First-principles data

Q: What does LAK on r²SCAN geometries give for an O atom (bonded to 2 In and 2 Zn; 2.64 Å from the defect) at interstitial H (charge -1; as H on metal; nearest metals Zn at 1.7 Å, In at 2.0 Å, Zn at 2.8 Å, In at 3.3 Å and Zn at 3.4 Å) in amorphous mixed oxide of indium, gallium and zinc in the atomic proportions 1:1:4 (remark: such values missed their lab check; a learned potential made the glass; usually not the lowest form at this charge)?
A: The ¹⁷O NMR quadrupolar coupling parameter C_Q is -2.08 MHz.